Calculated properties

Q: What does PBEsol give for Cr at the coincidence-lattice interface between Cu(111) and Si-terminated 3C-SiC(111) (one solute atom per 0.72 nm², with SiC strained -1.4% and -1.4% to fit a 13:9 surface-cell match at 13.9° rotation) (remark: the same calculation in r2SCAN missed its lab check; an idealized interface, with no sites tried inside the SiC; the conductor would break within itself first; includes a transfer of charge that parted faces wouldn't have)?
A: The Rice-Wang change in cleavage work per impurity atom (negative when embrittling), impurity left on the SiC side of the cleaved interface is 0.03 eV.

Task: estimate the rev-vdW-DF2 result for the Cu(111)/double-layer graphene coincidence interface containing Ta (1 solute per 0.66 nm², 12:13 surface-cell coincidence, twist 16.1°, graphene strain -1.5% and -1.5%) (remark: the same calculation in r2SCAN missed its lab check; an idealized interface, with no sites tried inside the graphene).
Answer: Rice-Wang change in cleavage work per impurity atom (negative when embrittling), impurity left on the Cu side of the cleaved interface -0.17 eV